Computed values

Within optB86b-vdW, CoV<sub>11</sub> (Immm, orthorhombic) (+2.4% uniaxial deformation along [001]) is found to have a DOS near E<sub>F</sub> (about ±0.4 eV) of 1.326 states/eV per atom.

Ni<sub>4</sub>PtCoW<sub>6</sub> (Amm2, orthorhombic) (-1.5% equibiaxial strain in (100)) was studied in r2SCAN, where its cell parameter a equals 2.682 Å, its cell length b equals 5.223 Å, its c equals 22.53 Å, its theoretical density equals 16.75 g/cm^3, its mean distance to the closest neighbouring atom equals 2.589 Å and its minimum first-shell distance around Pt equals 2.611 Å.